Calculated properties

r2SCAN+rVV10 predicts that BaYPdTe₃ (space group Cmcm) has a n(Ba 5p) per atom summed over filled states of 6.0, a centre of gravity of the occupied Ba 5p states with respect to the Fermi energy of -13.39 eV, a n(Y 4d) per atom summed over filled states of 2.0, a n(Pd 4d) per atom summed over filled states of 9.4, a centre of gravity of the occupied Pd 4d states with respect to the Fermi energy of -2.36 eV and a n(Te 5s) per atom summed over filled states of 1.8.

r2SCAN+rVV10 gives CuTa2S4 (space group P3m1) a n(Cu 3d) per atom summed over filled states of 9.7, a centre of gravity of the occupied Cu 3d states with respect to the Fermi energy of -2.85 eV, a n(Ta 5d) per atom summed over filled states of 3.9, a n(S 3p) per atom summed over filled states of 4.5 and a centre of gravity of the occupied S 3p states with respect to the Fermi energy of -4.11 eV.

DFT-r2SCAN predicts that NbCr3Ga2C2 (space group P3m1) has a n(Nb 4d) per atom summed over filled states of 4.1, a centre of gravity of the occupied Nb 4d states with respect to the Fermi energy of -3.10 eV, a n(Cr 3d) per atom summed over filled states of 5.0, a centre of gravity of the occupied Cr 3d states with respect to the Fermi energy of -2.55 eV, a n(Ga 4s) per atom summed over filled states of 1.2 and a centre of gravity of the occupied Ga 4s states with respect to the Fermi energy of -6.32 eV.

r2SCAN+U+rVV10 predicts that K₂TlCu₂Cl₆ (space group C2/m) has a n(K 3p) per atom summed over filled states of 6.0, a centre of gravity of the occupied K 3p states with respect to the Fermi energy of -12.77 eV, a n(Tl 6s) per atom summed over filled states of 1.9, a centre of gravity of the occupied Tl 6s states with respect to the Fermi energy of -3.68 eV, a n(Tl 6p) per atom summed over filled states of 0.8 and a n(Cu 3d) per atom summed over filled states of 9.6.

r2SCAN+rVV10 predicts that YGaTe₂ (space group R3̄m) has a n(Y 4d) per atom summed over filled states of 1.9, a n(Ga 4s) per atom summed over filled states of 1.9, a centre of gravity of the occupied Ga 4s states with respect to the Fermi energy of -4.92 eV, a n(Ga 4p) per atom summed over filled states of 1.2, a n(Te 5s) per atom summed over filled states of 1.7 and a centre of gravity of the occupied Te 5s states with respect to the Fermi energy of -11.96 eV.

DFT-r2SCAN predicts that Ba₂Sr(AsO₄)₂ (space group R3̄m) has a n(Ba 5p) per atom summed over filled states of 5.9, a DOS-weighted average of E − E_VBM over occupied Ba 5p states of -10.14 eV, a n(As 4s) per atom summed over filled states of 0.5, a DOS-weighted average of E − E_VBM over occupied As 4s states of -7.23 eV, a n(As 4p) per atom summed over filled states of 1.2 and a DOS-weighted average of E − E_VBM over occupied As 4p states of -3.88 eV.

DFT-r2SCAN gives Rh₄Pt₄Sn (space group I4/mmm) a n(Sn 5p) per atom summed over filled states of 2.6 and a centre of gravity of the occupied Sn 5p states with respect to the Fermi energy of -4.85 eV.

DFT-r2SCAN gives YMg₂Cu₉ (space group P6₃/mmc) a n(Y 4d) per atom summed over filled states of 2.4, a centre of gravity of the occupied Y 4d states with respect to the Fermi energy of -2.80 eV, a n(Cu 3d) per atom summed over filled states of 9.8 and a centre of gravity of the occupied Cu 3d states with respect to the Fermi energy of -3.20 eV.

r2SCAN+U gives CsTi3F9 (space group C2/m) a n(Cs 5p) per atom summed over filled states of 6.0, a centre of gravity of the occupied Cs 5p states with respect to the Fermi energy of -10.23 eV, a n(Ti 3d) per atom summed over filled states of 2.1, a centre of gravity of the occupied Ti 3d states with respect to the Fermi energy of -3.84 eV, a n(F 2p) per atom summed over filled states of 5.6 and a centre of gravity of the occupied F 2p states with respect to the Fermi energy of -7.43 eV.

r2SCAN+rVV10 predicts that Rb₄US₅ (space group I4) has a n(Rb 4p) per atom summed over filled states of 6.0, a DOS-weighted average of E − E_VBM over occupied Rb 4p states of -10.09 eV, a n(U 6d) per atom summed over filled states of 2.9, a n(U 5f) per atom summed over filled states of 2.7, a DOS-weighted average of E − E_VBM over occupied U 5f states of -1.04 eV and a n(S 3p) per atom summed over filled states of 4.7.

DFT-r2SCAN predicts that LaPd₅Sn₂ (space group Immm) has a n(La 5d) per atom summed over filled states of 1.9, a centre of gravity of the occupied La 5d states with respect to the Fermi energy of -2.40 eV, a n(La 4f) per atom summed over filled states of 0.2, a centre of gravity of the occupied La 4f states with respect to the Fermi energy of -1.99 eV, a n(Pd 4d) per atom summed over filled states of 9.3 and a centre of gravity of the occupied Pd 4d states with respect to the Fermi energy of -3.04 eV.

DFT-r2SCAN predicts that Ta2NbW5 (space group I4/mmm) has a n(Ta 5d) per atom summed over filled states of 4.0, a centre of gravity of the occupied Ta 5d states with respect to the Fermi energy of -2.27 eV, a n(Nb 4d) per atom summed over filled states of 4.3, a centre of gravity of the occupied Nb 4d states with respect to the Fermi energy of -2.33 eV, a n(W 5d) per atom summed over filled states of 5.0 and a centre of gravity of the occupied W 5d states with respect to the Fermi energy of -2.30 eV.

r2SCAN+rVV10 gives Sc₄SbTe₃ (space group Cmmm) a n(Te 5s) per atom summed over filled states of 1.7, a centre of gravity of the occupied Te 5s states with respect to the Fermi energy of -12.86 eV, a n(Te 5p) per atom summed over filled states of 4.7 and a centre of gravity of the occupied Te 5p states with respect to the Fermi energy of -4.53 eV.

DFT-r2SCAN gives PbDyCuSe₃ (space group Pnma) a n(Se 4p) per atom summed over filled states of 4.7 and a DOS-weighted average of E − E_VBM over occupied Se 4p states of -2.76 eV.

DFT-r2SCAN predicts that Sr₂Pt₄Sn₃As (space group P4̄m2) has a n(As 4s) per atom summed over filled states of 1.8, a centre of gravity of the occupied As 4s states with respect to the Fermi energy of -11.44 eV, a n(As 4p) per atom summed over filled states of 3.7 and a centre of gravity of the occupied As 4p states with respect to the Fermi energy of -3.89 eV.

r2SCAN+rVV10 gives ordered PbI₁.₅Cl₀.₅ (space group P3̄m1) a n(Pb 6s) per atom summed over filled states of 2.0, a DOS-weighted average of E − E_VBM over occupied Pb 6s states of -6.81 eV, a n(Pb 6p) per atom summed over filled states of 1.5, a n(I 5p) per atom summed over filled states of 5.3, a DOS-weighted average of E − E_VBM over occupied I 5p states of -1.48 eV and a n(Cl 3p) per atom summed over filled states of 5.5.

DFT-r2SCAN gives Sr₃B₂N₄ (space group Pm3̄m) a n(B 2p) per atom summed over filled states of 1.5, a DOS-weighted average of E − E_VBM over occupied B 2p states of -3.05 eV, a n(N 2p) per atom summed over filled states of 4.4 and a DOS-weighted average of E − E_VBM over occupied N 2p states of -2.14 eV.

DFT-r2SCAN predicts that Na₄ThMo₄O₁₆ (space group I4₁/a) has a n(Th 6d) per atom summed over filled states of 1.3, a DOS-weighted average of E − E_VBM over occupied Th 6d states of -3.03 eV, a n(Th 5f) per atom summed over filled states of 0.6, a DOS-weighted average of E − E_VBM over occupied Th 5f states of -1.83 eV, a n(Mo 4d) per atom summed over filled states of 3.4 and a DOS-weighted average of E − E_VBM over occupied Mo 4d states of -3.40 eV.

DFT-r2SCAN predicts that MgInGa4 (space group F-43m) has a n(Ga 4p) per atom summed over filled states of 2.1 and a centre of gravity of the occupied Ga 4p states with respect to the Fermi energy of -4.21 eV.

DFT-r2SCAN gives TiCu₄ZnAl₂ (space group P4/mmm) a n(Ti 3d) per atom summed over filled states of 3.1, a centre of gravity of the occupied Ti 3d states with respect to the Fermi energy of -1.82 eV, a n(Cu 3d) per atom summed over filled states of 9.7, a centre of gravity of the occupied Cu 3d states with respect to the Fermi energy of -3.70 eV, a n(Zn 3d) per atom summed over filled states of 10 and a centre of gravity of the occupied Zn 3d states with respect to the Fermi energy of -7.92 eV.

DFT-r2SCAN gives TlBi(SeO₄)₂ (space group R3̄) a n(Tl 6s) per atom summed over filled states of 2.0, a DOS-weighted average of E − E_VBM over occupied Tl 6s states of -2.19 eV, a n(Tl 6p) per atom summed over filled states of 0.4, a DOS-weighted average of E − E_VBM over occupied Tl 6p states of -2.63 eV, a n(Bi 6s) per atom summed over filled states of 1.9 and a DOS-weighted average of E − E_VBM over occupied Bi 6s states of -8.02 eV.

r2SCAN+rVV10 predicts that C₁₃H₁₁NSSe (space group P1̄) has a n(Se 4p) per atom summed over filled states of 3.9, a DOS-weighted average of E − E_VBM over occupied Se 4p states of -2.29 eV, a n(S 3p) per atom summed over filled states of 3.8 and a DOS-weighted average of E − E_VBM over occupied S 3p states of -2.88 eV.

DFT-r2SCAN predicts that NaBi₃O₂(AsO₄)₂ (space group P1) has a n(As 4p) per atom summed over filled states of 1.2, a DOS-weighted average of E − E_VBM over occupied As 4p states of -4.83 eV, a n(O 2p) per atom summed over filled states of 5.0 and a DOS-weighted average of E − E_VBM over occupied O 2p states of -2.56 eV.

r2SCAN+rVV10 predicts that KAgBiCl₆ (space group C2) has a n(Bi 6p) per atom summed over filled states of 1.8, a n(Cl 3p) per atom summed over filled states of 5.5 and a DOS-weighted average of E − E_VBM over occupied Cl 3p states of -1.86 eV.

r2SCAN+rVV10 predicts that K₃AuBi₂ (space group C2/c) has a n(K 3p) per atom summed over filled states of 6.0, a DOS-weighted average of E − E_VBM over occupied K 3p states of -15.30 eV, a n(Au 5d) per atom summed over filled states of 9.8, a DOS-weighted average of E − E_VBM over occupied Au 5d states of -4.22 eV, a n(Bi 6s) per atom summed over filled states of 1.8 and a DOS-weighted average of E − E_VBM over occupied Bi 6s states of -10.52 eV.

DFT-r2SCAN gives Pd8As2S (space group C2/m) a n(S 3p) per atom summed over filled states of 4.4 and a centre of gravity of the occupied S 3p states with respect to the Fermi energy of -5.58 eV.

DFT-r2SCAN predicts that KCuSe (space group P6₃/mmc) has a n(K 3p) per atom summed over filled states of 6.0, a DOS-weighted average of E − E_VBM over occupied K 3p states of -14.92 eV, a n(Cu 3d) per atom summed over filled states of 9.8, a DOS-weighted average of E − E_VBM over occupied Cu 3d states of -2.41 eV, a n(Se 4p) per atom summed over filled states of 5.1 and a DOS-weighted average of E − E_VBM over occupied Se 4p states of -3.59 eV.

DFT-r2SCAN predicts that CaY5Ag4 (space group P4/mmm) has a n(Y 4d) per atom summed over filled states of 2.1, a centre of gravity of the occupied Y 4d states with respect to the Fermi energy of -1.65 eV, a n(Ag 4d) per atom summed over filled states of 9.7 and a centre of gravity of the occupied Ag 4d states with respect to the Fermi energy of -5.25 eV.

r2SCAN+rVV10 predicts that Ba₂ZnBi₂ (space group Cmc2₁) has a n(Ba 5p) per atom summed over filled states of 6.0, a DOS-weighted average of E − E_VBM over occupied Ba 5p states of -13.81 eV, a n(Zn 3d) per atom summed over filled states of 10, a DOS-weighted average of E − E_VBM over occupied Zn 3d states of -7.25 eV, a n(Bi 6s) per atom summed over filled states of 1.8 and a DOS-weighted average of E − E_VBM over occupied Bi 6s states of -10.26 eV.

DFT-r2SCAN gives Co₃PdN (space group Pm3̄m) a n(Co 3d) per atom summed over filled states of 7.6, a centre of gravity of the occupied Co 3d states with respect to the Fermi energy of -2.74 eV, a n(Pd 4d) per atom summed over filled states of 9.4, a centre of gravity of the occupied Pd 4d states with respect to the Fermi energy of -2.99 eV, a n(N 2p) per atom summed over filled states of 4.4 and a centre of gravity of the occupied N 2p states with respect to the Fermi energy of -6.84 eV.

r2SCAN+rVV10 gives C₆H₁₅Cu₆NS₅ (space group P1̄) a n(C 2p) per atom summed over filled states of 3.1, a DOS-weighted average of E − E_VBM over occupied C 2p states of -6.06 eV, a n(S 3p) per atom summed over filled states of 4.4 and a DOS-weighted average of E − E_VBM over occupied S 3p states of -4.18 eV.

r2SCAN+U predicts that Pu(HF₂)F₂ (space group Cmcm) has a n(Pu 6d) per atom summed over filled states of 0.9, a DOS-weighted average of E − E_VBM over occupied Pu 6d states of -6.40 eV, a n(Pu 5f) per atom summed over filled states of 5.1, a DOS-weighted average of E − E_VBM over occupied Pu 5f states of -0.95 eV, a n(H 1s) per atom summed over filled states of 0.3 and a DOS-weighted average of E − E_VBM over occupied H 1s states of -9.65 eV.